Computed values

sapphire (Al2O3), Hg dopant on an Al site, charge +2, spin 1/2, about C1 symmetry, nucleus: O with 3 Al at 1.92 to 2.10 Å and 1 Hg at 2.05 Å, 2.69 Å from the atom with the most spin by r2SCAN on HSE06 geometries (remark: in a test radical the isotropic part was over 25% off the all-electron value) => a_iso(¹⁷O) -11.9 MHz, anisotropic part b of the ¹⁷O hyperfine interaction (A∥ = a_iso + 2b) -8.65 MHz
Zr at the Σ11 (332)[1-10] symmetric tilt grain boundary of fcc Cu, substituted for the most compressed Cu atom, one solute atom per 1.20 nm² of grain boundary by r2SCAN (remark: this method missed its lab check) => segregation energy from substitutional solution in bulk copper (negative when the solute is bound) -0.07 eV